{"formula": "AgInSn2 intermetallic", "sg": "Pmm2, No. 25", "xc": "WC", "remark": "doubtful", "density of states within about 0.2 eV of the Fermi energy [states/eV per atom]": 0.375}
{"formula": "Tl2Au4SbBi", "sg": "Fmmm, No. 69", "xc": "HSE06", "remark": "doubtful", "density of states within about 0.2 eV of the Fermi energy [states/eV per atom]": 0.326}
{"formula": "TaCr2Mn", "sg": "F-43m", "xc": "BEEF-vdW", "density of states within about 0.2 eV of the Fermi energy [states/eV per atom]": 0.690, "average electron speed at the Fermi level [10⁵ m/s]": 2.271, "G_H [GPa]": 104.1, "Hill Young's modulus E_H [GPa]": 272.6, "C11 [GPa]": 444.1, "C12 [GPa]": 135.6}
{"formula": "VW3 intermetallic", "sg": "Immm, No. 71", "xc": "LAK", "density of states within about 0.2 eV of the Fermi energy [states/eV per atom]": 0.365, "average electron speed at the Fermi level [10⁵ m/s]": 7.022}
{"formula": "BaZn2GeAs", "sg": "I4mm, No. 107", "xc": "PBEsol", "density of states within about 0.2 eV of the Fermi energy [states/eV per atom]": 0.359, "ħω_p (directional average) [eV]": 3.908, "ħω_p,ab [eV]": 3.078, "Drude ħω_p (c-axis component) [eV]": 5.184, "mean ρ_0 × λ over crystal directions [10⁻¹⁶ Ω m²]": 21.56, "in-plane ρλ product [10⁻¹⁶ Ω m²]": 30.30}
{"formula": "RuNiAgAl2 intermetallic", "sg": "I4mm, No. 107", "case": "+0.75% isotropic strain within the (001) plane", "xc": "r²SCAN+rVV10", "remark": "doubtful: the average over energy may be far from the value at the Fermi level itself, and can even change the other way", "density of states within about 0.2 eV of the Fermi energy [states/eV per atom]": 0.380}
{"formula": "MoPd3", "sg": "R-3m", "xc": "AM05", "density of states within about 0.2 eV of the Fermi energy [states/eV per atom]": 1.029, "average electron speed at the Fermi level [10⁵ m/s]": 3.886}
{"formula": "NbPdGeSi", "sg": "Pmn21, No. 31", "xc": "PBEsol", "density of states within about 0.2 eV of the Fermi energy [states/eV per atom]": 0.773}
{"formula": "Ni3Zn3Al intermetallic", "sg": "R-3m, No. 166", "xc": "rev-vdW-DF2", "remark": "doubtful", "density of states within about 0.2 eV of the Fermi energy [states/eV per atom]": 0.360}
{"formula": "V2Co3 intermetallic", "sg": "I4/mmm, No. 139", "case": "P = 16 GPa", "xc": "AM05", "density of states within about 0.2 eV of the Fermi energy [states/eV per atom]": 0.973, "spin polarisation near the Fermi level [%]": -19.89, "maximum local spin moment [μB]": 1.007}
{"formula": "Nb2Pd intermetallic", "sg": "I4/mcm, No. 140", "xc": "AM05", "remark": "doubtful: the average over energy may be far from the value at the Fermi level itself, and can even change the other way", "density of states within about 0.2 eV of the Fermi energy [states/eV per atom]": 1.131}
{"formula": "VMoSi3Ge", "sg": "Cm, No. 8", "case": "+3% isotropic strain within the (100) plane", "xc": "optB88-vdW", "density of states within about 0.2 eV of the Fermi energy [states/eV per atom]": 0.384}
{"formula": "MgAg2Al2 intermetallic", "sg": "C2/m, No. 12", "case": "P = 4.5 GPa", "xc": "LDA", "density of states within about 0.2 eV of the Fermi energy [states/eV per atom]": 0.240}
{"formula": "mercury zinc tin telluride (HgZn2Sn2Te5)", "sg": "Imm2, No. 44", "xc": "LDA", "remark": "doubtful", "density of states within about 0.2 eV of the Fermi energy [states/eV per atom]": 0.273}
{"formula": "TiPdNiAl intermetallic", "sg": "F-43m, No. 216", "xc": "HSE06", "density of states within about 0.2 eV of the Fermi energy [states/eV per atom]": 0.638, "average electron speed at the Fermi level [10⁵ m/s]": 3.889}
{"formula": "Ti3In intermetallic", "sg": "I4/mmm, No. 139", "xc": "r²SCAN+D3(BJ)-ATM", "density of states within about 0.2 eV of the Fermi energy [states/eV per atom]": 0.791, "average electron speed at the Fermi level [10⁵ m/s]": 2.736}
{"formula": "lanthanum iridium zinc boride (LaIr2Zn2B)", "sg": "P4/mmm, No. 123", "xc": "mBEEF", "density of states within about 0.2 eV of the Fermi energy [states/eV per atom]": 0.204}
{"formula": "SrCa2Au3 intermetallic", "sg": "P4/mmm, No. 123", "case": "with the lattice vectors of SrCa2Zn3", "xc": "HSE06", "density of states within about 0.2 eV of the Fermi energy [states/eV per atom]": 0.672}
{"formula": "MgZr2Rh", "sg": "P4mm", "xc": "HSE12s", "density of states within about 0.2 eV of the Fermi energy [states/eV per atom]": 0.408, "average electron speed at the Fermi level [10⁵ m/s]": 4.673}
{"formula": "Zr4Si2CN", "sg": "P-3m1, No. 164", "case": "-1.5% isotropic strain within the (0001) plane", "xc": "r2SCAN", "density of states within about 0.2 eV of the Fermi energy [states/eV per atom]": 0.333, "strain energy E_s [meV atom⁻¹]": 5.741, "avg. in-plane stress (+ = tension) [GPa]": -3.999}
{"formula": "VSCl", "sg": "C2/m, No. 12", "xc": "rVV10", "density of states within about 0.2 eV of the Fermi energy [states/eV per atom]": 0.566, "spin polarisation near the Fermi level [%]": -26.90, "G_H [GPa]": 18.99, "Hill Young's modulus E_H [GPa]": 48.99, "maximum local spin moment [μB]": 0.391, "Poisson's ratio (Voigt–Reuss–Hill average)": 0.290}
{"formula": "Nb2CN", "sg": "P3m1, No. 156", "xc": "MGGAC", "density of states within about 0.2 eV of the Fermi energy [states/eV per atom]": 0.647}
{"formula": "cesium zinc bismuth arsenide (CsZn4BiAs2)", "sg": "P4/mmm, No. 123", "case": "uniaxial strain ∥ [001]: +2%", "xc": "PBEsol+SOC", "density of states within about 0.2 eV of the Fermi energy [states/eV per atom]": 0.136}
{"formula": "tin zinc sulfide (SnZnS2)", "sg": "R-3m, No. 166", "xc": "N12", "density of states within about 0.2 eV of the Fermi energy [states/eV per atom]": 0.061}